Calculated properties

[transition-state theory on optB88-vdW//r²SCAN+rVV10 (no better than guessing on published processes)] bare TiN(100) vs. a-SiO2, σ(OH) = 4.1 nm⁻², initial uptake of RuO4 after the inhibitor N,N-dimethylaniline (100 Pa; a full layer wherever it stays), precursor at 10 Pa (remark: r2SCAN+rVV10 missed its lab check on sticking probabilities; first steps on ideal surfaces, not a film's selectivity; one patch of a glass that a learned potential made; the limits are for a further step that takes 1 s or no time; the slab has a lower form; this approach missed its lab check on selectivity): lower bound of log10 of the TiN(100)-to-SiO2 uptake-rate ratio at 150 °C = 10.1, lower bound of log10 of the TiN(100)-to-SiO2 uptake-rate ratio at 250 °C = 9.0, lower bound of log10 of the TiN(100)-to-SiO2 uptake-rate ratio at 350 °C = 8.2, upper limit of the base-10 logarithm of the uptake rate on TiN(100) relative to SiO2 at 150 °C = 22.2, upper limit of the base-10 logarithm of the uptake rate on TiN(100) relative to SiO2 at 250 °C = 21.1, upper limit of the base-10 logarithm of the uptake rate on TiN(100) relative to SiO2 at 350 °C = 20.3